Simulation summary

LAK on r²SCAN geometries gives an O atom (bonded to 3 In and 1 Zn; 2.60 Å from the defect) at an O vacancy holding one H (charge +1; as H on metal; the missing O was bonded to 1 In and 2 Zn; nearest metals Zn at 1.8 Å, In at 2.2 Å, Zn at 2.3 Å, In at 2.8 Å and Ga at 3.1 Å) in amorphous InGaZnO4 quenched at 270 K/ps (remark: such values missed their lab check; a learned potential made the glass; includes a lasting rearrangement of the glass) an oxygen-17 quadrupolar coupling C_Q of 1.81 MHz.